DFT results

| Crystal | Theory | Result |
|---|---|---|
| a Σ9(114) grain boundary in Mo with its tight atom taken out | PET-MAD (a learned potential) | segregation energy per defect -2.63 eV; boundary energy 1.86 J/m²; excess volume 0.226 Å |
| Pb hopping along Si²⁺-O-Si⁴⁺ at a rough Si(001)/SiO2 interface (across 15: Si-O-Si 142°) | r2SCAN (CP2K, on a learned potential's structure) | energy change in the hop 0.479 eV; migration barrier 1.09 eV |
| As hopping along Si²⁺-O-Sn(for Si²⁺) at a Si(001)/SiO2 interface, model B (across 7: Si-O-Si 137°) | PET-MAD (a learned potential) | energy change in the hop -0.856 eV; migration barrier 0.0371 eV |
| SiH2 + H3Si–SiH3 insertion reaction | OrbMol (a learned potential, on PBE0 structures) | insertion barrier 3.31 kJ/mol; reaction energy -220.10 kJ/mol; singlet-triplet gap of the attacker 95.86 kJ/mol |
| Σ13(320) grain boundary in copper with one sulfur atom occupying interstice 1 and another replacing the host atom at the expanded site | PET-MAD (a learned potential) | segregation energy per defect -0.737 eV; excess volume 1.78 Å |
| Ga(CH3) + H3Si–PH2 insertion reaction | CCSD(T) (PySCF, jul-cc-pV(D+d)Z) | binding energy of the complex 7.73 kJ/mol; reaction energy -89.91 kJ/mol |
| +5%-strained silver (111) surface with adsorbed O atoms | the mean of r2SCAN and BEEF-vdW | O adsorption energy at 1/4 ML -0.636 eV; change in work function at 1/4 ML 1.1 eV; energy of swapping the top two layers under oxygen 0.00 eV/atom |
| sample 13 of the a-Ti0.50(Si,Ge)0.50/Si0.5Ge0.5 contact stack with Ga-for-Ge substitution in the amorphous layer (site 1, local environment: 5 Ti, 1 Ge) | HSE06 + spin-orbit coupling | segregation energy from the bulk -0.889 eV; shift of the electron barrier -0.0803 eV |
| insertion of SiFCl into the H3SiH2Si–Cl bond | CCSD(T) at the basis limit | binding energy of the complex 16.06 kJ/mol; insertion barrier 42.79 kJ/mol; reaction energy -156.16 kJ/mol |
| Σ11(113) iridium grain boundary co-doped with interstitial chlorine (site 1) and interstitial hydrogen (site 2) | PET-MAD (a learned potential) | segregation energy per defect -1.22 eV; boundary energy -2.71 J/m²; excess volume 2.12 Å |
| B(OH) + H3C–GeH3 insertion reaction | MP2 (PySCF) | insertion barrier 138.61 kJ/mol; reaction energy -243.33 kJ/mol; singlet-triplet gap of the attacker 270.87 kJ/mol |
| a Σ5(310) grain boundary in Mo with S in hole 1 and Cl for its roomy atom | PET-MAD (a learned potential) | segregation energy per defect -2.32 eV; boundary energy -3.09 J/m²; excess volume 1.90 Å |